Zn3NiO4 (Cmmm) was studied in SCAN (remark: not the ground state), where its net magnetic moment equals 0.25 μB per atom.
Within HISS, the (010) surface of Ni4GeSi3 (Pmn21) (10.4 Å film) is found to have a calculated band gap of 0.00 eV.
The (110) surface of YbGa (Pm-3m) (5.0 Å film) was studied in r2SCAN, where its work function equals 3.02 eV.
Within r2SCAN, Cs5KS6 (Amm2) is found to have a calculated band gap of 1.89 eV.
Within PBEsol, a film with its surfaces parallel to the (100) planes of Co3PtNi2 (approximately 11 Å thick, indexed in the unit cell of the ordered structure) is found to have a calculated band gap of 0.00 eV.
A (010) slab of AlCu (P2_1/m) (10.0 Å thin film) was studied in EAM (force field), where its surface energy equals 1.27 J/m².
A neutral In-on-As antisite defect (site 2 of 4) in In2AlPAs2 (P3m1) (supercell of 48 atoms) was studied in r2SCAN (remark: doubtful), where its net spin moment of the cell equals 0.222 μB and its largest spin moment on one atom equals 0.030 μB.
Within vdW-DF3-opt1, substitutional Se on the I site in a sheet of La2GeI2 (1-in-14 replacement) (remark: doubtful) is found to have a work function of 4.99 eV.
Within HSE06, a film with its surfaces parallel to the (010) planes of Mn2Rh3Ge (ca. 13 Å thick, in the ordered crystal's own setting, outermost Mn sites occupied by Cr) is found to have a work function of 4.54 eV.
Within HSE06, ScCoAl5 (P4/mmm) is found to have a density of states within about 0.4 eV of the Fermi level of 0.255 states/eV per atom.
C substituting for N in Ba2PdCuN (P4/mmm) (1 in 6) was studied in r2SCAN, where its density of states within about 0.4 eV of the Fermi level equals 0.286 states/eV per atom.
A (11-20) slab of Mg2Cd3S5 (R-3m) (3.8 Å thin film) was studied in PBEsol+D3(BJ), where its electron affinity equals 3.98 eV.